Simulation summary

compound; space group; theory; remark; n type limit below conduction band [eV]
Bi₂CuSbO₆; P2₁/c, monoclinic; r²SCAN with HSE06 band edges; -; 1.93
Si2(CN2)N2; Aea2; r²SCAN with HSE06 band edges; only lower bounds; 0.85
KInBr₃; P3̄, trigonal; r²SCAN+rVV10 with HSE06 band edges; -; 0.66
Bi2P4O13; C2/c; r²SCAN with HSE06 band edges; -; 1.44
Y₂(CO₃)₃; I2₁3, cubic; r²SCAN with HSE06 band edges; only lower bounds; 2.09
β-Ga₂O₃; C2/m, monoclinic; r²SCAN with HSE06 band edges; -; -0.83
Tl₃SbS₃; R3m, rhombohedral; r²SCAN+rVV10 with HSE06 band edges; -; 0.29
C2H10N2O6P2Zn2; P21/c; r²SCAN+rVV10 with HSE06 band edges; only lower bounds; 2.95
Zn2As2O7; C2/c; r²SCAN with HSE06 band edges; only lower bounds; 0.52
ordered Mg₀.₇₅Zn₀.₂₅Se; P4̄3m, cubic; r²SCAN+rVV10 with HSE06 band edges; -; -0.14
C8H8Cu2N8; P21/c; r²SCAN+rVV10 with HSE06 band edges; -; 1.57
alpha-TiNI; -; r²SCAN+rVV10 with HSE06 band edges; -; -0.85